First-principles data

r2SCAN+rVV10 predicts that the band of the C-N stretch of N bonded to C and Mo (mixed with the rock of CH3 bonded to C; skeletal bend at C bonded to three C and N; the lower in wavenumber of 2 such; one mode per cell) at the reacting site after the step N-H* + Mo(NtBu)2(NMe2)2 → N-Mo(NtBu)2(NMe2)* + HNMe2 on β-Si3N4(0001) with surface densities of 6.0 nm⁻² for NH2 and 6.0 nm⁻² for NH (in-plane cell area of 1.5 nm²) (remark: such values missed their lab check in r2SCAN+rVV10; the product may have lower forms) has a harmonic wavenumber of 1208 cm-1.
rev-vdW-DF2 gives the band of the bend of OH bonded to Si (mixed with the rock of CH3 bonded to N; the higher in wavenumber of 2 such; one mode per cell) at the reacting site after the step Hf-O-H* + SiH(NMe2)3 → Hf-O-SiH(NMe2)2* + HNMe2 (earlier: HfCl4 binds at O-H and loses Cl as HCl, then H2O replaces the grafted group's Cl with OH, releasing HCl (three times)) on α-cristobalite SiO2(101) with 4.9 single silanols per nm² (1.6 nm² cell) (remark: such values missed their lab check in r2SCAN+rVV10; the product may have lower forms) a harmonic wavenumber of 1080 cm-1.